Compound  Symmetry  Case  Method  Result  expt.
γ-Ge₃N₄  No. 227  geometry optimized with r2SCAN  G0W0@PBE  calculated smallest direct gap 3.44 eV  -
B₄Mn₃  No. 71  -  DFT (LDA)  heat of formation -0.40 eV/atom  formation enthalpy -236.4 kJ/mol (orthorhombic, 298 K)
full-Heusler Ru₂SiV  -  -  revPBE  volume per atom 13.2 Å^3/atom  -
BaCuFTe  No. 129  geometry optimized with r2SCAN  hybrid DFT (HSE06)  calculated band gap Eg 1.94 eV  band gap 2.3 eV (P4/nmm, 298 K, bulk)